Calculated properties

crystal, space group, case, method, remark, specific surface energy [J/m^2]
Al1 Au1 S2, "P2/c, #13", "(010) facet, 3.5-Å-thick slab", r²SCAN+rVV10, -, 0.27
Sn2 Ta1 Ti3, "P-3m1, #164", "(10-10) facet, 8.1-Å-thick slab", HSE06, doubtful: it includes the strain energy of another functional's geometry, 1.86
As1 Au2 Ba2 Sn1, "P-6m2, #187", "(11-20) facet, 9.2-Å-thick slab", r²SCAN+SOC, doubtful: it includes the strain energy of another functional's geometry, 0.69
Al1 W2, "P-3m1, #164", "(11-20) facet, 13.3-Å-thick slab", r²SCAN+SOC, -, 2.68
Au1 Ni1 Pd1 Sn2, "P3m1, #156", "(11-20) facet, 4.4-Å-thick slab", PBEsol, -, 0.96
ordered BaZnSi0.5Sn0.5, "P-6m2, #187", "(11-20) facet, 9.0-Å-thick slab", HSE06, doubtful: it includes the strain energy of another functional's geometry, 0.67
Al4 Co2 Ir1, "R-3m, #166", "(0001) facet, 19.4-Å-thick slab", r²SCAN+rVV10, -, 2.13
Hf2 N2 Se1, "Immm, #71", "(100) facet, 3.6-Å-thick slab", PBEsol, -, 1.26
B1 Hf4 In2 N1, "P-3m1, #164", "(10-10) facet, 5.8-Å-thick slab", PBEsol, -, 2.20
C40 TiSi2, -, "(0001) facet, 6.5-Å-thick slab", PBEsol, -, 2.07
Cr1 Mo1 N4 W2, "P-6m2, #187", "(11-20) facet, 4.2-Å-thick slab", SevenNet-0 (machine-learned potential), -, 1.40
Ag1 Mn2 Pd6, "C2/m, #12", "(001) facet, 7.8-Å-thick slab", HSE06, not the ground state; doubtful: it includes the strain energy of another functional's geometry, 1.66
Ir1 Ta1, "I4_1/amd, #141", "(110) facet, 9.6-Å-thick slab", r²SCAN+rVV10, -, 3.28
Cu1 La1 Rh1 Zn1, "R3m, #160", "(11-20) facet, 8.5-Å-thick slab", MACE-MPA-0 (machine-learned potential), -, 0.98
Ca2Pt2In, C2/c, "(100) surface, 4.8 Å film", BEEF-vdW, doubtful: it includes the strain energy of another functional's geometry, 0.86
BaZrP2, R-3m, "(11-20) surface, 3.9 Å film", PET-OMAD-S (machine-learned potential), -, 0.63